Compound	System	Theory	Remark	Initial-state O 1s core-level binding energy shift relative to the O average in the defect-free film [eV]	Initial-state chemical shift of the O 1s XPS binding energy from the same atom's defect-free value [eV]
amorphous InGaZnO4 of low density (4.75 g/cm³)	O atom (bonded to 1 In, 1 Ga and 1 Zn; 2.98 Å from the defect) at an O vacancy holding two H (charge +2; as one H on metal and a hydroxyl; the missing O was bonded to 2 In, 1 Ga and 1 Zn; nearest metals Zn at 2.0 Å, Ga at 2.1 Å, In at 2.6 Å, In at 2.7 Å and Ga at 3.3 Å)	r2SCAN meta-GGA	not checked against measurements; a learned potential made the glass; without the cell's charged background, about 0.2 eV higher per unit of positive charge; with the core hole its sign may differ	0.10	0.25
non-crystalline Ga2O3	O atom (bonded to 3 Ga; 2.94 Å from the defect) at an O vacancy (charge 0; the missing O was bonded to 3 Ga; nearest metals Ga at 1.6 Å, Ga at 1.6 Å, Ga at 1.9 Å, Ga at 3.4 Å and Ga at 3.5 Å)	r2SCAN meta-GGA	not checked against measurements; a learned potential made the glass; with the core hole its sign may differ	0.01	0.13
amorphous Ga-Zn-O with Ga:Zn = 5:1	O atom (bonded to 3 Ga; 3.25 Å from the defect) at an O vacancy holding two H (charge +2; as one H on metal and a hydroxyl; the missing O was bonded to 2 Ga and 2 Zn; nearest metals Ga at 1.8 Å, Zn at 2.2 Å, Ga at 2.3 Å, Zn at 2.5 Å and Ga at 3.2 Å)	r2SCAN meta-GGA	not checked against measurements; a learned potential made the glass; without the cell's charged background, about 0.2 eV higher per unit of positive charge; with the core hole its sign may differ	0.14	0.37
amorphous In-Ga-Zn-O (In:Ga:Zn = 2:1:1)	O atom (bonded to 3 In and 1 Zn; 3.56 Å from the defect) at an O vacancy holding one H (charge +1; as H on metal; the missing O was bonded to 2 In and 2 Zn; nearest metals Zn at 2.0 Å, In at 2.2 Å, In at 2.2 Å, Zn at 2.5 Å and Zn at 3.5 Å)	r2SCAN meta-GGA	not checked against measurements; a learned potential made the glass; without the cell's charged background, about 0.2 eV higher per unit of positive charge; with the core hole its sign may differ	0.62	0.11
amorphous In-Zn oxide (In:Zn = 5:1)	O atom (bonded to 3 In and 1 Zn; 3.64 Å from the defect) at an O vacancy (charge +2; the missing O was bonded to 4 In; nearest metals In at 2.1 Å, In at 2.2 Å, In at 2.3 Å, In at 2.3 Å and In at 3.4 Å)	r2SCAN meta-GGA	not checked against measurements; a learned potential made the glass; includes a lasting rearrangement of the glass; without the cell's charged background, about 0.2 eV higher per unit of positive charge; with the core hole its sign may differ	-0.19	0.03
amorphous In-Ga-Zn oxide (In:Ga:Zn = 4:1:1)	O atom (bonded to 3 In; to 3 In and 1 Zn without the defect; 3.92 Å from the defect) at an O vacancy holding two H (charge 0; as two H on metals; the missing O was bonded to 3 In and 1 Zn; nearest metals In at 2.1 Å, In at 2.1 Å, In at 2.1 Å, In at 3.3 Å and In at 3.8 Å)	r2SCAN meta-GGA	not checked against measurements; a learned potential made the glass; includes a lasting rearrangement of the glass; with the core hole its sign may differ	-0.14	-0.56
amorphous In-Ga-Zn oxide (In:Ga:Zn = 1:3:6)	O atom (bonded to 1 In, 1 Ga and 2 Zn; 3.00 Å from the defect) at an O vacancy holding two H (charge 0; as two H on metals; the missing O was bonded to 1 In, 1 Ga and 2 Zn; nearest metals Ga at 1.8 Å, Zn at 1.8 Å, Zn at 2.5 Å, In at 2.9 Å and Zn at 3.5 Å)	r2SCAN meta-GGA	not checked against measurements; a learned potential made the glass; includes a lasting rearrangement of the glass; with the core hole its sign may differ	0.84	0.32
amorphous In-Zn-O with In:Zn = 1:2	O atom (bonded to 3 In and 1 Zn; to 2 In and 2 Zn without the defect; 3.84 Å from the defect) at an O vacancy holding one H (charge +1; as H on metal; the missing O was bonded to 1 In and 3 Zn; nearest metals Zn at 1.6 Å, Zn at 2.3 Å, In at 2.3 Å, Zn at 2.9 Å and Zn at 3.6 Å)	r2SCAN meta-GGA	not checked against measurements; a learned potential made the glass; includes a lasting rearrangement of the glass; without the cell's charged background, about 0.2 eV higher per unit of positive charge; with the core hole its sign may differ	-0.18	-0.14
amorphous In-Ga-Zn oxide (In:Ga:Zn = 1:1:2)	O atom (bonded to 2 In and 2 Zn; 3.74 Å from the defect) at an O vacancy holding two H (charge 0; as two H on metals; the missing O was bonded to 3 In and 1 Zn; nearest metals In at 2.1 Å, Zn at 2.3 Å, In at 2.5 Å, In at 2.6 Å and Zn at 3.4 Å)	r2SCAN meta-GGA	not checked against measurements; a learned potential made the glass; includes a lasting rearrangement of the glass; with the core hole its sign may differ	0.44	0.18
amorphous In-Ga-Zn-O (In:Ga:Zn = 5:1:3)	O atom (bonded to 4 In; 3.26 Å from the defect) at an O vacancy (charge +2; the missing O was bonded to 2 In, 1 Ga and 1 Zn; nearest metals In at 2.3 Å, In at 2.3 Å, Zn at 2.5 Å, Ga at 2.9 Å and In at 3.3 Å)	r2SCAN meta-GGA	not checked against measurements; a learned potential made the glass; the structure isn't a minimum in HSE06; includes a lasting rearrangement of the glass; without the cell's charged background, about 0.2 eV higher per unit of positive charge; with the core hole its sign may differ	-0.10	0.13
amorphous In-Ga-Zn-O (In:Ga:Zn = 2:1:2)	O atom (bonded to 1 In and 3 Zn; 2.68 Å from the defect) at interstitial H (charge -1; as a hydroxyl; nearest metals Zn at 2.3 Å, Zn at 2.4 Å, In at 2.5 Å, In at 2.7 Å and In at 3.3 Å)	r2SCAN meta-GGA	not checked against measurements; a learned potential made the glass; metals trap two of the electrons, and in HSE06 such forms are almost never as stable as charge +1; includes a lasting rearrangement of the glass; without the cell's charged background, about 0.2 eV higher per unit of positive charge; with the core hole its sign may differ	0.09	0.19
amorphous In-Ga-Zn oxide (In:Ga:Zn = 4:2:3)	O atom (bonded to 4 In; 3.58 Å from the defect) at an O vacancy (charge 0; the missing O was bonded to 1 In, 1 Ga and 1 Zn; nearest metals Ga at 1.5 Å, Zn at 1.6 Å, In at 2.1 Å, In at 3.2 Å and In at 3.4 Å)	r2SCAN meta-GGA	not checked against measurements; a learned potential made the glass; with the core hole its sign may differ	0.33	-0.01